Simulation summary

rev-vdW-DF2 predicts that CH3C(C)CHC(C)CH3 adsorbed on N-precovered Ru(0001) with 3.9 N atoms per nm² (A = 1.02 nm²) (remark: this method missed its lab check on clean surfaces; the layer rearranges into a higher form than its reference, and a lower one may exist; the search may have missed a lower arrangement of the layer) has an E_form using CH4 gas and H2 gas as references of 5.61 eV and a change in E_ads with respect to the pristine surface (positive = less strongly bound) of 0.98 eV.
rev-vdW-DF2 predicts that CH3NC/Mo(110) (remark: this method missed its lab check) has a formation energy taking CH4(g), NH3(g) and H2(g) as reference states of 1.13 eV.